First-principles data

triclinic bismuth tantalum oxide (Bi7Ta3O18) in #1, O self-interstitial, under the most favorable growth conditions for the defect by r2SCAN with HSE06 band edges (remark: further charges may be stable) => formation energy with the Fermi level at midgap 0.40 eV
monoclinic Sr2Bi2O2S3 in #12, antisite O on the S sublattice, most favourable growth environment for this defect, position 4i, (x, y, z) = (0.37, 0, 0.29) by r2SCAN with HSE06 band edges => formation energy with the Fermi level at midgap 1.00 eV
rhombohedral ordered Mg0.5Zn0.5O in #166, Li on the Mg site, under the most favorable growth conditions for the defect by r2SCAN with HSE06 band edges (remark: further charges may be stable) => formation energy with the Fermi level at midgap -0.26 eV
rhombohedral Ba2NH in #166, S on the N site, under the most favorable growth conditions for the defect by r2SCAN with HSE06 band edges (remark: further charges may be stable) => formation energy with the Fermi level at midgap -0.05 eV
Bi3TaO7 in P-1, Mn on Ta's site, site 1b at 0 0 0.5, in the growth that favours it most by r2SCAN with HSE06 band edges (remark: further charges may be stable) => formation energy with the Fermi level at midgap 0.16 eV
SrTiO3 in R-3c, Nb on Ti's site, in the growth that favours it most by r2SCAN with HSE06 band edges (remark: further charges may be stable; By its imaginary polar vibration the perfect crystal would distort at 0 K, and these numbers are for the undistorted form) => formation energy with the Fermi level at midgap -1.57 eV
Hf2N2Se in P63/mmc, O on N's site, in the growth that favours it most by r2SCAN with HSE06 band edges (remark: further charges may be stable) => formation energy with the Fermi level at midgap -0.51 eV
triclinic bismuth vanadium oxide (Bi4V2O11) in #2, vanadium self-interstitial, under the most favorable growth conditions for the defect by r2SCAN with HSE06 band edges (remark: further charges may be stable) => formation energy with the Fermi level at midgap 1.36 eV
tetragonal CdGeN2 in #122, Mn on the Ge site, equilibrated with the crystal's decomposition phases by r2SCAN with HSE06 band edges => formation energy with the Fermi level at midgap 0.87 eV
thortveitite-type In2Si2O7, In self-interstitial, under the most favorable growth conditions for the defect by r2SCAN with HSE06 band edges (remark: further charges may be stable) => formation energy with the Fermi level at midgap 1.24 eV
zircon (ZrSiO4), Gd on the Zr site, under the most favorable growth conditions for the defect by r2SCAN with HSE06 band edges (remark: further charges may be stable) => formation energy with the Fermi level at midgap -0.07 eV
monoclinic SrSn(PO4)2 in #15, Al on the Sn site, under the most favorable growth conditions for the defect by r2SCAN with HSE06 band edges (remark: further charges may be stable) => formation energy with the Fermi level at midgap 0.11 eV
Hf3O3N2 in Cm, N on O's site, site 2a at 0.11 0 0.18, in the growth that favours it most by r2SCAN with HSE06 band edges (remark: further charges may be stable) => formation energy with the Fermi level at midgap 0.00 eV
triclinic ZnGa3ON3 in #1, Gd on the Zn site, 1a position, fractional coordinates 0.66, 0.84, 0.75, equilibrated with the crystal's decomposition phases by r2SCAN with HSE06 band edges (remark: further charges may be stable) => formation energy with the Fermi level at midgap 2.08 eV
Ruddlesden–Popper Sr3Ti2O7 in #139, vanadium on the Ti site, under the most favorable growth conditions for the defect by r2SCAN with HSE06 band edges => formation energy with the Fermi level at midgap -0.63 eV
B3 BeTe, Mn on the Be site, under the most favorable growth conditions for the defect by r2SCAN with HSE06 band edges => formation energy with the Fermi level at midgap 0.60 eV
orthorhombic Tm3B5O12 in #53, Mg on the Tm site, most favourable growth environment for this defect, position 8i, (x, y, z) = (0.14, -0.0, 0.31) by r2SCAN with HSE06 band edges (remark: further charges may be stable) => formation energy with the Fermi level at midgap -0.88 eV
orthorhombic perovskite CaZrO3, antisite Ca on the Zr sublattice, under the most favorable growth conditions for the defect by r2SCAN with HSE06 band edges (remark: further charges may be stable) => formation energy with the Fermi level at midgap 0.34 eV
tetragonal scheelite BiVO4 in I41/a, interstitial V, in the growth that favours it most by r2SCAN with HSE06 band edges => formation energy with the Fermi level at midgap 0.05 eV
NiAs-type BaO in #194, S on the O site, under the most favorable growth conditions for the defect by r2SCAN with HSE06 band edges => formation energy with the Fermi level at midgap 1.34 eV
MgHg3Se4 in P-43m, interstitial Hg, in the growth that favours it most by r2SCAN+rVV10 with HSE06 band edges (remark: further charges may be stable) => formation energy with the Fermi level at midgap 0.05 eV
rhombohedral rubidium samarium oxide (RbSmO2) in #166, Cl on the O site, under the most favorable growth conditions for the defect by r2SCAN with HSE06 band edges (remark: further charges may be stable) => formation energy with the Fermi level at midgap 1.18 eV
Ba2NdSbO6 in R-3, W on Sb's site, in the growth that favours it most by r2SCAN with HSE06 band edges (remark: further charges may be stable) => formation energy with the Fermi level at midgap -0.32 eV
monoclinic YScO2Se in #11, F on the O site, Wyckoff site 2e at 0.97, 0.25, 0.1, growth conditions giving the lowest defect formation energy by r2SCAN with HSE06 band edges (remark: further charges may be stable) => formation energy with the Fermi level at midgap -0.37 eV